{"compound": "zinc-blende GaP", "space_group": "F-43m", "system": "Ga vacancy next to a Te substitutional on P (VGa–TeP), energetically preferred configuration in each charge state", "method": "DD-r2SCAN", "remark": "the spin is unsure; not checked against measurements", "transition level above valence band (0/-1) [eV]": 0.60, "pressure coefficient of the transition level's height above the valence band (0/-1) [meV/GPa]": -17, "pressure coefficient of the transition level's depth below the conduction band (0/-1) [meV/GPa]": -1}